## SrCaBiSbO6 (R3)
GW (G0W0@PBEsol) results
calculated band gap: 3.69 eV

## Hf2RuCu (Fm-3m), +0.8% uniaxial strain along [110]
DFT-PBEsol results
lowest q = 0 optical phonon frequency ν_opt (minus sign if imaginary): 113.8 cm-1